Computed values

With DFT-r2SCAN, we obtain for GeO6RuTi in P-1 a net spin moment of 0.00 μB per atom.